{"formula": "(100)-oriented FeB-type titanium monosilicide surface", "sg": "Pnma", "case": "9.7 Å thick film", "xc": "DFT-PBEsol", "DOS within ~0.2 eV of EF [states/eV per atom]": 0.548}
{"formula": "trigonal Mo2S3Te", "sg": "P3m1", "xc": "rev-vdW-DF2", "cell parameter a [Å]": 3.255, "unit cell dimension c [Å]": 12.74}